Calculated properties

According to r²SCAN, Y$_2$SiS (space group R$\bar{3}$m) (remark: without LO-TO splitting) has a top zone-centre optical mode of 332 cm-1.
According to GGA-PBEsol, RhAsTe (space group Pmn2$_1$) (remark: without LO-TO splitting) has a top zone-centre optical mode of 258 cm-1.
At the r²SCAN+SOC level, BaLaCu2Zn2 (space group P-3m1) shows a calculated energy band gap of 0.00 eV.
According to PET-OMat-S (machine-learned potential), MnAuCuGeSe$_4$ (space group I$\bar{4}$) has a bulk modulus B of 56 GPa.
According to r²SCAN, PdNb$_2$Ti$_3$ (space group P4/mmm) has a ΔE$_f$ of -0.19 eV/atom.
According to LDA, B$_2$CSe (space group I$\bar{4}$2d) (same cell size and shape as B$_2$CS) has a calculated energy band gap of 0.52 eV.
According to optB88-vdW, VHf$_2$S$_3$Se$_3$ (space group P3m1) (same cell size and shape as Hf$_2$SnS$_3$Se$_3$) has a density of electronic states g(E) within roughly 0.2 eV on either side of the Fermi level of 0.485 states/eV per atom, a spin polarisation of the electronic states near the Fermi level of 84.33 % and a largest local magnetic moment (spin contribution) of 1.388 μB.
According to PET-OMAD-S (machine-learned potential), Au (space group R$\bar{3}$m) has a bulk modulus B of 162 GPa. Experiment gives Au (fcc, Fm-3m) a bulk modulus of 167 GPa (commercial purity).
According to GGA-PBEsol, AgCsTe (space group P$\bar{6}$m2) has a bulk modulus B of 27 GPa.
According to r²SCAN, Ga$_2$RhRu (space group Fm$\bar{3}$m) has a mass per unit volume of 10.61 g/cm³, a mean NN distance of 2.594 angstrom, an a-axis length of 5.991 angstrom and a mean distance between the rhodium site and the 8 closest atoms of 2.594 angstrom.
At the RPA@PBEsol level, Cu$_2$NiFe (space group I$\bar{4}$m2) (remark: doubtful: it includes the strain energy of another functional's geometry) shows a ΔE$_f$ of 0.01 eV/atom.
At the SG4 level, SnGe$_2$Si$_5$ (space group P$\bar{4}$2m) (+2% strain along [001], no Poisson relaxation) shows an elastic strain energy of 3.260 meV atom⁻¹ and a uniaxial normal stress (compression negative) of 2.471 GPa.
At the vdW-DF2 level, CuScSe2 (space group Pmm2) (at 0.5 GPa) shows an atomic volume of 26.1 A^3/atom.
At the r²SCAN level, Cs4CuBr3 (space group Cmmm) shows a mass per unit volume of 3.518 g/cm³, a mean NN distance of 3.657 angstrom, an a-axis length of 10.40 angstrom, a lattice constant b of 14.66 angstrom, a c-axis lattice parameter of 5.170 angstrom and an average distance between Cs and its 6 nearest neighbours of 3.666 angstrom.
At the MACE-MPA-0 (machine-learned potential) level, Al$_3$CuY$_2$ (space group Cm) (remark: without LO-TO splitting) shows a top zone-centre optical mode of 320 cm-1.
According to GFN1-xTB (tight binding), Ga2Al2P3Sb (space group R3m) (+2.25% shear strain between [0001] and [1-100]) has a lowest zone-center optical phonon frequency (negative if imaginary) of 27.35 cm-1.
According to r²SCAN, scheelite-type ZrGeO$_4$ (under biaxial strain of +1.5% in the (001) plane) has a lowest zone-center optical phonon frequency (negative if imaginary) of 170.4 cm-1, an average electronic part of the relative permittivity of 4.578, a n$_∞$ (orientational average) of 2.140 and a birefringence Δn (n$_e$ − n$_o$) of -0.065.
At the r²SCAN level, BiNi$_2$LaC (space group Cmcm) shows a lowest zone-center optical phonon frequency (negative if imaginary) of 56.99 cm-1.
According to r²SCAN, ScBa$_2$AsS$_2$O$_4$ (space group I4/mmm) has a mass per unit volume of 5.242 g/cm³, a mean NN distance of 2.230 angstrom, an a-axis length of 5.861 angstrom, a c-axis lattice parameter of 9.638 angstrom, an average distance between O and its 2 nearest neighbours of 2.072 angstrom and an average distance between S and its 2 nearest neighbours of 2.409 angstrom.
At the PET-OMat-S (machine-learned potential) level, AlPtMo$_3$Nb$_3$ (space group Pmm2) shows a Voigt–Reuss–Hill shear modulus of 75.77 GPa, a VRH-averaged elastic modulus E of 200.7 GPa, a Poisson's ratio (Hill) of 0.325, a polycrystalline longitudinal sound velocity of 5.433 km/s, a transverse wave speed c$_T$ in a polycrystalline solid of 2.769 km/s and a Θ$_D$ (elastic) of 362.4 K.
At the HSE12 level, Hf4Au4In3Ga (space group P-43m) shows a directional harmonic mean hole mass ⟨1/m$_h$*⟩⁻¹ of 0.472 m₀, a Voigt–Reuss–Hill shear modulus of 64.96 GPa, a VRH-averaged elastic modulus E of 166.8 GPa, a highest phonon frequency at q = 0 for the cell used in the calculation of 185.6 cm-1, a ΔH$_{mix}$ relative to HfAuIn (F$\bar{4}$3m) and HfAuGa (F$\bar{4}$3m) of 8.497 meV atom⁻¹ and a Poisson's ratio (Hill) of 0.283.
According to r²SCAN, MgCN$_2$ (space group R$\bar{3}$m) has an elastic modulus C$_{33}$ of 409.3 GPa, an elastic modulus C$_{44}$ of 2.93 GPa and a Poisson's ratio (Hill) of 0.381.
At the r²SCAN level, Sc3AlSi2 (space group Immm) shows a lowest zone-center optical phonon frequency (negative if imaginary) of 155.7 cm-1.
At the r²SCAN+D4 level, CdHgZn2Te2Se2 (space group Cm) (remark: doubtful: it includes the strain energy of another functional's geometry) shows a ΔE$_f$ of -0.52 eV/atom.
At the LDA level, AgRbSe (space group P4/nmm) shows a calculated energy band gap of 0.26 eV.
According to TASK, wurtsalt ZnZrN2 (space group P3m1) (at 10 GPa) has a calculated direct gap E$_g$,dir of 3.510 eV.
According to LDA, SnLa$_2$MgO$_6$ (space group R$\bar{3}$) has a calculated energy band gap of 4.43 eV.
According to HSE06, GaRuZn (space group Cmcm) has a bulk modulus B of 134 GPa.
At the HSE06 level, Rh$_2$CuTi$_3$ (space group P4/mmm) shows a density of electronic states g(E) within roughly 0.4 eV on either side of the Fermi level of 0.679 states/eV per atom.
At the r²SCAN level, Mg$_3$Se$_2$Te (space group Imm2) shows a total (electronic + ionic) dielectric constant of 7.0.
According to HSE06, Cu3Au-type NiPt$_3$ (remark: doubtful) has a density of electronic states g(E) within roughly 0.2 eV on either side of the Fermi level of 0.744 states/eV per atom and a spin polarisation of the electronic states near the Fermi level of -43.37 %.
At the PET-OMat-S (machine-learned potential) level, LaInTe (space group P4/nmm) shows a lowest zone-center optical phonon frequency (negative if imaginary) of 38.32 cm-1.